Within transition-state theory with Eckart tunneling on ωB97M-V//ωB97X-D3(BJ), the gas-phase reaction WCl5 + Si(OOH)(OSiH3)3 → W(OOSi(OSiH3)3)Cl4 + HCl (second reactant: a molecular model of a hydroperoxide; surface modeled: silica) (remark: not checked against measurements; strong spin-orbit coupling is left out) is found to have a log10 of the rate constant in cm³ molecule⁻¹ s⁻¹ (100 °C, high-pressure limit) of -17.2, a log10 of the rate constant in cm³ molecule⁻¹ s⁻¹ (200 °C, high-pressure limit) of -17.1, a log10 of the rate constant in cm³ molecule⁻¹ s⁻¹ (300 °C, high-pressure limit) of -16.9 and a log10 of the rate constant in cm³ molecule⁻¹ s⁻¹ (400 °C, high-pressure limit) of -16.8. Within transition-state theory with Eckart tunneling on PW6B95-D3(BJ)//ωB97X-D3(BJ), the gas-phase reaction Ru(chd)(CO)2 + C6H5OH → RuH(OC6H5)(chd)(CO)2 (second reactant: a molecular model of a phenolic hydroxyl; surface modeled: an oxidised carbon mask, or a resist; chd: 1,3-cyclohexadiene) (remark: not checked against measurements) is found to have a log10 of the rate constant in cm³ molecule⁻¹ s⁻¹ (100 °C, high-pressure limit) of -27.8, a log10 of the rate constant in cm³ molecule⁻¹ s⁻¹ (200 °C, high-pressure limit) of -25.5, a log10 of the rate constant in cm³ molecule⁻¹ s⁻¹ (300 °C, high-pressure limit) of -23.9 and a log10 of the rate constant in cm³ molecule⁻¹ s⁻¹ (400 °C, high-pressure limit) of -22.7. the protolytic elimination of H2 from SiH3N(CH3)2 + HCl to form SiH2ClN(CH3)2 in the gas phase was studied in transition-state theory with Eckart tunneling on PBE0-D3(BJ)//ωB97X-D3(BJ) (remark: the same calculation in ωB97M-V missed its lab check on rates), where its log10 of the rate constant in cm³ molecule⁻¹ s⁻¹ (100 °C, high-pressure limit) equals -27.3, its log10 of the rate constant in cm³ molecule⁻¹ s⁻¹ (200 °C, high-pressure limit) equals -24.3, its log10 of the rate constant in cm³ molecule⁻¹ s⁻¹ (300 °C, high-pressure limit) equals -22.4 and its log10 of the rate constant in cm³ molecule⁻¹ s⁻¹ (400 °C, high-pressure limit) equals -21.0. the gas-phase reaction MoOCl4 + SiH3OH → MoO(OSiH3)Cl3 + HCl (second reactant: a molecular model of a lone silanol, in its smallest model; surface modeled: silica) was studied in transition-state theory with Eckart tunneling on r2SCAN-D4//ωB97X-D3(BJ) (remark: not checked against measurements), where its log10 of the rate constant in cm³ molecule⁻¹ s⁻¹ (100 °C, high-pressure limit) equals -15.6, its log10 of the rate constant in cm³ molecule⁻¹ s⁻¹ (200 °C, high-pressure limit) equals -15.4, its log10 of the rate constant in cm³ molecule⁻¹ s⁻¹ (300 °C, high-pressure limit) equals -15.3 and its log10 of the rate constant in cm³ molecule⁻¹ s⁻¹ (400 °C, high-pressure limit) equals -15.1.